Calculated properties

According to r2SCAN, neutral V_Si in BLiO6Si2 [C2] (Si-rich) has a formation energy of 12.95 eV.

According to r2SCAN, Au3Sc2 [I4/mmm] has a volume per atom of 18.8 Å³/atom.

At the r2SCAN level, the α-Si3Ta5 (321) surface [I4/mcm] shows a work function of 4.28 eV.

At the r2SCAN level, the (110) surface of CrGa4 [Im-3m] (no spin) shows a γ_surf of 1.60 J/m^2.

According to DD-r2SCANH with spin-orbit coupling, Dion–Jacobson phase CsNb3O10Sr2 has a DD-r²SCANH direct–fundamental gap difference E_g,dir − E_g of 0.43 eV.

According to HSE06, Mg3O6Te [R3] has a calculated minimum direct band gap of 5.15 eV.

According to r2SCAN, CuGaZr [P6_3/mmc] has a net spin moment of 0.00 μB per atom.

According to PBEsol, AlIn3Sb4 at a strain of −1.4% has a formation energy relative to the binaries of 4.7 meV per atom.

According to r2SCAN, AlK2NaP2 [Ibam] has a formation energy from the elements of -0.71 eV atom⁻¹.

According to r2SCAN+rVV10, β-O4SiTh has a net spin moment of 0.00 μB per atom.

At the r2SCAN level, Al4LaNd [P6/mmm] shows a formation energy from the elements of -0.52 eV atom⁻¹.

According to r2SCAN, the monoclinic HfO2(−111) surface with an additional 3 F and 3 H (configuration 037287) has a net change in energy since the start of -1.81 eV.